| compound | system | functional | remark | adsorption energy before reaction (negative if bound) [eV] |
|---|---|---|---|---|
| (101) face of α-cristobalite (SiO2) bearing 4.9 single silanols (≡Si–OH) per square nanometre | reaction O-AlEt2* + H2O2 → O-AlEt(OOH)* + C2H6 (co-reactant's ligand exchange; following O-H* + AlEt3 → O-AlEt2* + C2H6; the grafted Al is bonded to one O and one OH of the surface), A_cell = 1.63 nm² | rev-vdW-DF2//r²SCAN+rVV10 | not checked against measurements; includes a rearrangement of the surface | -0.87 |